Calculated properties

| Formula | Symmetry | Theory | Remark | Mean atomic volume [Å3/atom] |
|---|---|---|---|---|
| W3MoC2Si2 | P3m1 | r2SCAN | - | 12.8 |
| VAg3Cu2 | P4/mmm | PET-MAD-S 1.6 (machine-learned potential) | not the ground state | 14.7 |